Computed values

Crystal & Case & Method & Remark & Core-level Zr 3d5/2 binding energy (from the vacuum level of the adsorbate-free surface, calibrated to one measured line) [eV] \\
\hline
hydroxylated monoclinic ZrO2 (-111) facet with 4.5 μ-OH groups per nm² & surface Zr atom (bonded to 6 O, and to N of the adsorbate; 1.6 Å below the adsorbate-free surface's top heavy atom) beside intact adsorbed SiH2(NHtBu)2, 0.75 nm⁻² coverage & PBEsol ΔSCF on r2SCAN+rVV10 geometries & its lab check passed, but had no case like this; its calibration, in a metal, may not carry over; a bond of the surface opens; less sure for a transition metal in a compound & 185.61 \\